Simulation summary

With r2SCAN+rVV10, we obtain for GaMe3 adsorbed on GaN(0001), with OH on three in four of the top Ga atoms and H2O on the rest (coverage 0.95 per nm², intact) (remark: the slab has an unscreened polarization field; the surface is metastable, as it has a lower form; a bond of the surface opens) a shortest bond from adsorbate Ga to surface O of 2.18 Å and a largest change in Ga-C bond length on adsorption of 0.024 Å.

With r2SCAN+rVV10, we obtain for GaMe3 adsorbed on amorphous SiO2 with 4.1 Si-CH3 per nm² (coverage 0.69 per nm², intact) (remark: one small patch, and a learned potential made the glass; at best metastable, as a reacted form is lower in r2SCAN+rVV10) a shortest bond from adsorbate Ga to surface O of 2.44 Å and a largest change in Ga-C bond length on adsorption of 0.017 Å.

With r2SCAN+rVV10, we obtain for Ga2Cl6 on hydroxylated α-Al2O3(0001) with 15.3 bridging OH per nm² (coverage 0.73 per nm², intact) (remark: partly dissociated, with a bond stretched by over 18%; at best metastable, as a reacted form is lower in r2SCAN+rVV10) a shortest bond from adsorbate Ga to surface O of 2.00 Å, a shortest hydrogen bond (O-H···Cl, from the surface's H to the acceptor) of 2.17 Å and a largest change in Ga-Cl bond length on adsorption of 3.251 Å.

Calculations on GaEt3 adsorbed on amorphous HfO2 with 6.7 OH per nm² (coverage 0.84 per nm², intact) with r2SCAN+rVV10 (remark: one small patch, and a learned potential made the glass) yield a shortest bond from adsorbate Ga to surface O of 2.07 Å and a largest change in Ga-C bond length on adsorption of 0.030 Å.

With r2SCAN+rVV10, we obtain for GaMe3 adsorbed on Si(100)-(2×1), with one OH and one H on each dimer, and every OH on the same side of the row (coverage 0.85 per nm², intact) a shortest bond from adsorbate Ga to surface O of 2.15 Å and a largest change in Ga-C bond length on adsorption of 0.029 Å.

With r2SCAN+rVV10, we obtain for GaMe3 adsorbed on hydroxylated bixbyite In2O3(111), with 3.4 bridging OH per nm² (coverage 0.56 per nm², intact) (remark: at best metastable, as a reacted form is lower in r2SCAN+rVV10) a shortest bond from adsorbate Ga to surface O of 2.04 Å and a largest change in Ga-C bond length on adsorption of 0.059 Å.

With r2SCAN+rVV10, we obtain for GaMe3 adsorbed on hydroxylated wurtzite ZnO(0001), with 5.6 bridging OH per nm² (coverage 0.92 per nm², intact) (remark: the slab has an unscreened polarization field; at best metastable, as a reacted form is lower in r2SCAN+rVV10; a bond of the surface opens) a shortest bond from adsorbate Ga to surface O of 1.95 Å, a largest change in Ga-C bond length on adsorption of 0.065 Å and a largest change in C-H bond length on adsorption of 0.013 Å.

With r2SCAN+rVV10, we obtain for GaMe3 adsorbed on Ge(100)-(2×1), with one OH and one H on each dimer, and every OH on the same side of the row (coverage 0.78 per nm², intact) (remark: at best metastable, as a reacted form is lower in r2SCAN+rVV10) a shortest bond from adsorbate Ga to surface O of 2.10 Å and a largest change in Ga-C bond length on adsorption of 0.034 Å.

With r2SCAN+rVV10, we obtain for GaEt3 adsorbed on amorphous InGaZnO4 with 6.9 OH per nm² (coverage 0.86 per nm², intact) (remark: one small patch, and a learned potential made the glass; the surface is metastable, as it has a lower form) a shortest bond from adsorbate Ga to surface O of 2.07 Å and a largest change in Ga-C bond length on adsorption of 0.034 Å.

Calculations on GaEt3 adsorbed on Ir(111), with a quarter layer of O in fcc hollows (2×2) (coverage 0.98 per nm², intact) with rev-vdW-DF2 (remark: at best metastable, as a reacted form is lower in r2SCAN+rVV10) yield a shortest bond from adsorbate Ga to surface O of 2.10 Å.

Calculations on GaMe3 adsorbed on bare β-Ga2O3(010) (coverage 0.73 per nm², intact) with r2SCAN+rVV10 (remark: the surface is metastable, as it has a lower form; at best metastable, as a reacted form is lower in r2SCAN+rVV10) yield a shortest bond from adsorbate Ga to surface O of 2.04 Å, a largest change in Ga-C bond length on adsorption of 0.042 Å and a largest change in C-H bond length on adsorption of 0.011 Å.